Simulation summary

LAK run on Rb₂Tl₃AgO₂S (Pmm2) (remark: doubtful: it includes the strain energy of another functional's geometry) finished: ΔEf = -0.7 eV per atom
rev-vdW-DF2 run on HfTi₂Te₆ (P3̄1m), nanosheet, 1 ML (remark: doubtful: it includes the strain energy of another functional's geometry) finished: ΔEf = -0.7 eV per atom
r2SCAN meta-GGA run on Sr₄IrPt₃Si₄ (I4̄2m) finished: ΔEf = -0.8 eV per atom
LAK run on Ba₄Zn₄P₂BiSbO₂ (P1) (remark: doubtful: it includes the strain energy of another functional's geometry) finished: ΔEf = -1.2 eV per atom